Relaxed structures from a DFT study of a free-standing (111) film of 5 cation layers cut from polar orthorhombic (Pca21) ZrO2; polar axis c, at +1.5% biaxial strain, with 1 × (OH⁻ added on the positive face and H⁺ added on the negative face) per 47 Å² cell

They can include metastable forms, forms that only their symmetry keeps from distorting, and reference structures, such as a clean host or a free molecule. Many lattices were held, and may come from another functional. Learned potentials proposed many of the starting structures, and made any amorphous part.

A film (2 H, 41 O and 20 Zr atoms), relaxed in r2SCAN+rVV10:
63
Lattice="7.2826 0 0 3.6252 6.4734 0 0 0 30.3" pbc="T T F"
H 6.341 4.035 7.024
O 6.598 4.633 7.723
O 0.956 0.152 8.616
O 8.991 5.969 8.649
O 3.679 2.453 8.756
Zr 3.521 5.134 9.406
Zr 5.272 1.392 9.532
Zr 1.865 1.685 9.502
O 7.044 2.514 9.458
Zr 7.328 4.694 9.534
O 3.437 0.24 10.216
O 9.196 3.798 10.229
O 5.238 4.563 10.407
O 6.559 0.037 10.801
O 1.644 1.465 11.536
O 4.746 2.047 11.482
O 7.372 4.657 11.866
Zr 3.55 0.426 12.309
Zr 5.473 3.762 12.34
Zr 9.007 3.433 12.446
Zr 7.329 0.251 12.633
O 3.441 4.536 12.584
O 7.112 2.304 13.126
O 5.545 5.868 13.226
O 5.273 0.126 13.367
O 2.938 2.033 13.622
O 8.407 4.096 14.42
O 5.278 3.51 14.467
O 7.365 0.224 14.84
Zr 7.164 2.491 15.232
Zr 9.089 5.789 15.321
Zr 5.353 5.439 15.398
O 3.443 0.099 15.509
Zr 3.66 2.277 15.494
O 5.529 1.455 16.15
O 3.449 4.335 16.062
O 1.619 2.142 16.264
O 6.609 4.096 16.549
O 8.935 5.575 17.434
O 4.77 6.093 17.364
O 3.697 2.274 17.749
Zr 1.821 1.334 18.232
Zr 3.509 4.527 18.151
Zr 5.335 1.058 18.375
O 7.081 2.135 18.423
Zr 7.307 4.35 18.424
O 7.067 6.368 18.992
O 9.152 3.499 19.065
O 5.271 4.109 19.168
O 10.277 6.132 19.513
O 1.668 1.186 20.319
O 4.713 1.69 20.305
O 7.354 4.37 20.686
Zr 5.416 3.484 21.105
Zr 3.501 0.049 21.162
Zr 8.901 3.013 21.172
O 3.372 4.035 21.438
Zr 10.752 6.449 21.409
O 7.002 2.105 21.863
O 5.35 5.532 21.86
O 8.875 6.177 22.108
O 2.736 1.61 22.525
H 3.249 1.918 23.276
